splitting of surface-bound SiCl2I into surface-bound SiCl2 and one iodine adatom on the silicon/titanium-terminated (131) face of C54 TiSi2 (a-axis shortest, c-axis longest); harmonic transition-state theory on optB88-vdW//rev-vdW-DF2 (remark: the same calculation in rev-vdW-DF2 missed its lab check on barriers); log10 of the rate constant of the forward reaction in s⁻¹ at 200 °C 7.7; log10 of the rate constant of the forward reaction in s⁻¹ at 300 °C 8.5; log10 of the rate constant of the forward reaction in s⁻¹ at 400 °C 9.1; base-10 logarithm of the per-site reverse rate constant in s⁻¹ at 300 °C and unit coverages 0.5
H transfer from adsorbed SiHF3 to the Mo/Si-terminated tetragonal MoSi2(110) surface to give SiF3* and H*; harmonic transition-state theory on r2SCAN+rVV10//rev-vdW-DF2 (remark: the same calculation in rev-vdW-DF2 missed its lab check on barriers; it probably has a faster way to split; DFT didn't follow the whole path; an earlier saddle may be higher); log10 of the rate constant of the forward reaction in s⁻¹ at 200 °C 2.0; log10 of the rate constant of the forward reaction in s⁻¹ at 300 °C 3.9; log10 of the rate constant of the forward reaction in s⁻¹ at 400 °C 5.2; base-10 logarithm of the per-site reverse rate constant in s⁻¹ at 300 °C and unit coverages 2.8; log10 γ at 300 °C, γ = reaction probability per gas-surface collision -1.8
CCHC(ads) → CHC(ads) + C(ads) on Rh(111); harmonic transition-state theory on RPBE//rev-vdW-DF2; log10 of the rate constant of the forward reaction in s⁻¹ at 200 °C 1.6; log10 of the rate constant of the forward reaction in s⁻¹ at 300 °C 3.7; log10 of the rate constant of the forward reaction in s⁻¹ at 400 °C 5.2; base-10 logarithm of the per-site reverse rate constant in s⁻¹ at 300 °C and unit coverages 3.4
cleavage of adsorbed TiNI into adsorbed TiI and one N adatom on the (N,Ti)-terminated (100) face of TiN; harmonic transition-state theory on optB88-vdW//rev-vdW-DF2 (remark: the same calculation in rev-vdW-DF2 missed its lab check on barriers); log10 of the rate constant of the forward reaction in s⁻¹ at 200 °C -21.8; log10 of the rate constant of the forward reaction in s⁻¹ at 300 °C -15.8; log10 of the rate constant of the forward reaction in s⁻¹ at 400 °C -11.7; base-10 logarithm of the per-site reverse rate constant in s⁻¹ at 300 °C and unit coverages 11.0